{"formula": "Ta4Co5As5", "sg": "I-4", "case": "S on As's site, site 2c at 0 0.5 0.25", "xc": "r2SCAN with HSE06 band edges", "(+1/0) donor level above the valence band [eV]": 1.83, "(+1/0) donor level below the conduction band [eV]": 0.05}
{"formula": "2H-WSe2", "case": "V_W-Nb_W pair", "xc": "DFT-HSE06", "(0/-1) acceptor level above the valence band [eV]": 0.32, "(0/-1) acceptor level below the conduction band [eV]": 1.12, "(-1/-2) double acceptor level above the valence band [eV]": 0.88, "(-1/-2) double acceptor level below the conduction band [eV]": 0.57, "(-2/-3) triple acceptor level above the valence band [eV]": 1.28, "(-2/-3) triple acceptor level below the conduction band [eV]": 0.16}
{"formula": "Sc2CF2", "sg": "P-3m1", "case": "C_F center", "xc": "DD-RSH-CAM", "(+3/+2) triple donor level above the valence band [eV]": 1.13, "(+3/+2) triple donor level below the conduction band [eV]": 1.07, "(+2/+1) double donor level above the valence band [eV]": 1.22, "(+2/+1) double donor level below the conduction band [eV]": 0.99}
{"formula": "Sr3In2P4", "sg": "Pnnm", "case": "Sn_In center", "xc": "DD-RSH-CAM", "remark": "further charges may be stable", "(+1/0) donor level above the valence band [eV]": 1.42, "(+1/0) donor level below the conduction band [eV]": 0.01}
{"formula": "B2O3-II", "case": "S_O center, site 4a at 0 0.25 0.93", "xc": "r2SCAN with HSE06 band edges", "(-2/-3) triple acceptor level above the valence band [eV]": 8.36, "(-2/-3) triple acceptor level below the conduction band [eV]": 2.28, "(-3/-4) transition level above the valence band [eV]": 8.47, "(-3/-4) transition level below the conduction band [eV]": 2.17}
{"formula": "BaGe2O5", "sg": "Cmce", "case": "V_O center, site 8e at 0.25 0.25 0.25", "xc": "DD-RSH-CAM", "remark": "further charges may be stable", "(+2/0) transition level above the valence band [eV]": 4.47, "(+2/0) transition level below the conduction band [eV]": 1.04}
{"formula": "WSb2O6", "sg": "P-1", "case": "interstitial W", "xc": "DFT-HSE06", "(+6/+4) transition level above the valence band [eV]": 1.98, "(+6/+4) transition level below the conduction band [eV]": 0.47}
{"formula": "Sr2Ca(BO3)2", "sg": "R-3m", "case": "N_O center", "xc": "r2SCAN with HSE06 band edges", "remark": "The perfect crystal gains by a distortion that a defect or a carrier set off in another calculation, so it is probably unstable at 0 K, and these numbers are for the undistorted form", "(+1/0) donor level above the valence band [eV]": 0.34, "(+1/0) donor level below the conduction band [eV]": 4.88, "(0/-1) acceptor level above the valence band [eV]": 2.45, "(0/-1) acceptor level below the conduction band [eV]": 2.77}
{"formula": "MgCdTeSe", "sg": "R3m", "case": "V_Te center", "xc": "DFT-HSE06", "(+2/0) transition level above the valence band [eV]": 0.52, "(+2/0) transition level below the conduction band [eV]": 1.31}
{"formula": "SbO(AsO4)", "sg": "P2_12_12_1", "case": "V_O center, site 4a at 0.19 0.02 0.81", "xc": "r2SCAN with HSE06 band edges", "(+2/0) transition level above the valence band [eV]": 2.13, "(+2/0) transition level below the conduction band [eV]": 1.84, "(0/-1) acceptor level above the valence band [eV]": 3.58, "(0/-1) acceptor level below the conduction band [eV]": 0.39}
{"formula": "BaSi6N8", "sg": "Imm2", "case": "P_N center, site 4c at 0.22 0 0.54", "xc": "r2SCAN with HSE06 band edges", "remark": "further charges may be stable", "(+1/0) donor level above the valence band [eV]": 1.05, "(+1/0) donor level below the conduction band [eV]": 3.47}
{"formula": "hexagonal GaN", "case": "N_i-Ge_Ga pair", "xc": "DFT-r2SCAN", "(+2/+1) double donor level above the valence band [eV]": 0.65, "(+1/0) donor level above the valence band [eV]": 1.28}
{"formula": "TbHo3S6", "sg": "P2_1/m", "case": "Cl_S center, site 2e at 0.81 0.25 0.25", "xc": "r2SCAN with HSE06 band edges", "remark": "4f levels left out", "(+1/0) donor level above the valence band [eV]": 1.86, "(+1/0) donor level below the conduction band [eV]": 0.04}
{"formula": "Ca2HfZrO6", "sg": "P2_1/c", "case": "F_O center, site 4e at 0.35 0.04 0.25", "xc": "r2SCAN with HSE06 band edges", "remark": "further charges may be stable", "(+1/0) donor level above the valence band [eV]": 5.39, "(+1/0) donor level below the conduction band [eV]": 0.46}
{"formula": "α-PbO2-type GeO2", "sg": "Pbcn", "case": "interstitial O", "xc": "r2SCAN with HSE06 band edges", "remark": "further charges may be stable", "(+1/0) donor level above the valence band [eV]": 1.59, "(+1/0) donor level below the conduction band [eV]": 2.39}
{"formula": "SiS2", "sg": "P2_1/c", "case": "Si_S center, site 4e at 0.23 0.61 0.51", "xc": "DFT-HSE06", "remark": "further charges may be stable", "(+4/+3) transition level above the valence band [eV]": 0.13, "(+4/+3) transition level below the conduction band [eV]": 3.95, "(+3/+2) triple donor level above the valence band [eV]": 0.17, "(+3/+2) triple donor level below the conduction band [eV]": 3.92, "(+2/+1) double donor level above the valence band [eV]": 0.84, "(+2/+1) double donor level below the conduction band [eV]": 3.24}
{"formula": "CsLiHgTe2", "sg": "I-4m2", "case": "V_Te center", "xc": "DD-RSH-CAM", "remark": "further charges may be stable", "(+2/0) transition level above the valence band [eV]": 0.90, "(+2/0) transition level below the conduction band [eV]": 1.05, "(0/-2) transition level above the valence band [eV]": 1.68, "(0/-2) transition level below the conduction band [eV]": 0.27}
{"formula": "InSiTe3", "sg": "P-31m", "case": "Te vacancy", "xc": "r2SCAN+rVV10 with HSE06 band edges", "(+2/+1) double donor level above the valence band [eV]": 0.24, "(+2/+1) double donor level below the conduction band [eV]": 0.71, "(+1/0) donor level above the valence band [eV]": 0.27, "(+1/0) donor level below the conduction band [eV]": 0.69}
{"formula": "molybdenite (MoS2)", "sg": "P6_3/mmc", "case": "V_S-Se_S pair", "xc": "DFT-HSE06", "remark": "Se_S–v_S(-1) has its parts in two layers", "(0/-1) acceptor level above the valence band [eV]": 0.78, "(0/-1) acceptor level below the conduction band [eV]": 0.66}
{"formula": "AgIn2AsS2", "sg": "I-4m2", "case": "In_Ag center", "xc": "DFT-HSE06", "remark": "further charges may be stable", "(+2/+1) double donor level above the valence band [eV]": 0.76, "(+2/+1) double donor level below the conduction band [eV]": 0.04, "(+1/0) donor level above the valence band [eV]": 0.80, "(+1/0) donor level below the conduction band [eV]": 0.00}
{"formula": "antiperovskite Mg3BiN", "case": "Al_Mg center", "xc": "DFT-HSE06", "(+1/0) donor level above the valence band [eV]": 1.26, "(+1/0) donor level below the conduction band [eV]": 0.00}
{"formula": "Tl3BS3", "sg": "P21/m", "case": "B vacancy", "xc": "r2SCAN with HSE06 band edges", "(+1/-1) transition level above the valence band [eV]": 0.78, "(+1/-1) transition level below the conduction band [eV]": 0.98, "(-1/-3) transition level above the valence band [eV]": 1.08, "(-1/-3) transition level below the conduction band [eV]": 0.67}
{"formula": "MgCd3Te4", "sg": "I-42m", "case": "Cd_Te center", "xc": "DFT-HSE06", "remark": "further charges may be stable", "(+2/0) transition level above the valence band [eV]": 1.24, "(+2/0) transition level below the conduction band [eV]": 0.77}
{"formula": "Ba4Sb6O19", "sg": "I23", "case": "Cl_O center, site 2a at 0 0 0", "xc": "DFT-HSE06", "(+1/0) donor level above the valence band [eV]": 2.73, "(+1/0) donor level below the conduction band [eV]": 0.05}
{"formula": "MgHgTe2", "sg": "I-42d", "case": "Li_Hg center", "xc": "r2SCAN+rVV10 with HSE06 band edges", "remark": "further charges may be stable", "(0/-1) acceptor level above the valence band [eV]": 0.08, "(0/-1) acceptor level below the conduction band [eV]": 1.56}
{"formula": "B4 ZnO", "case": "V_Zn-In_Zn pair", "xc": "DFT-HSE06", "(+1/0) donor level above the valence band [eV]": 0.42, "(+1/0) donor level below the conduction band [eV]": 2.11, "(0/-1) acceptor level above the valence band [eV]": 0.80, "(0/-1) acceptor level below the conduction band [eV]": 1.73}
{"formula": "MgZnSe2", "sg": "Pmn2_1", "case": "Li_Mg center", "xc": "r2SCAN+rVV10 with HSE06 band edges", "remark": "further charges may be stable", "(0/-1) acceptor level above the valence band [eV]": 0.57, "(0/-1) acceptor level below the conduction band [eV]": 2.44}
{"formula": "BaAuSF", "sg": "Cmme", "case": "Au_Ba center", "xc": "DFT-HSE06", "remark": "further charges may be stable", "(-1/-2) double acceptor level above the valence band [eV]": 2.18, "(-1/-2) double acceptor level below the conduction band [eV]": 0.17}
{"formula": "monoclinic HfO2", "sg": "P21/c", "case": "C on O's site next to interstitial Li", "xc": "DFT-r2SCAN", "(+1/0) donor level above the valence band [eV]": 1.70, "(0/-1) acceptor level above the valence band [eV]": 2.13}
{"formula": "Ca3Al2N4", "sg": "C2/c", "case": "N on Al's site", "xc": "DFT-HSE06", "(+2/+1) double donor level above the valence band [eV]": 1.28, "(+2/+1) double donor level below the conduction band [eV]": 2.46, "(+1/0) donor level above the valence band [eV]": 1.47, "(+1/0) donor level below the conduction band [eV]": 2.28, "(0/-1) acceptor level above the valence band [eV]": 1.83, "(0/-1) acceptor level below the conduction band [eV]": 1.92}
{"formula": "Sr4AlNbO8", "sg": "P2_1/c", "case": "Al_Nb center", "xc": "r2SCAN with HSE06 band edges", "remark": "further charges may be stable", "(0/-2) transition level above the valence band [eV]": 1.56, "(0/-2) transition level below the conduction band [eV]": 3.05}
{"formula": "MgHgO2", "sg": "R-3m", "case": "V_O center", "xc": "DD-RSH-CAM", "remark": "further charges may be stable", "(+2/+1) double donor level above the valence band [eV]": 0.33, "(+2/+1) double donor level below the conduction band [eV]": 3.97, "(+1/0) donor level above the valence band [eV]": 2.40, "(+1/0) donor level below the conduction band [eV]": 1.90}